First-principles data

formula  space group  system  functional  result
Ba1 Si1 Zn2  P6$_3$/mmc, #194  -  vdW-DF3-opt2  N(E) within ~0.2 eV of E$_F$ 0.597 states/eV per atom
A7 P  R-3m  -3% biaxial strain in the (0001) plane, other dimensions held  r2SCAN+rVV10  N(E) within ~0.2 eV of E$_F$ 0.180 states/eV per atom; mean Fermi velocity ⟨v$_F$⟩ 7.429 10⁵ m/s; strain energy 23.48 meV/atom; mean in-plane stress (negative in compression) -8.285 GPa